First-principles data

Q: What does EAM (force field) give for L10 NiFe in P4/mmm (-0.5% uniaxial strain along [100])?
A: The energy relative to the unstrained structure is 0.195 meV atom⁻¹ and the uniaxial stress (+ tensile, − compressive) is -1.226 GPa.

Q: What does DFT-r2SCAN give for zincblende MgSe in F4̄3m?
A: The polycrystalline shear wave velocity is 2.345 km s⁻¹ and the Debye temperature (elastic) is 264.1 K.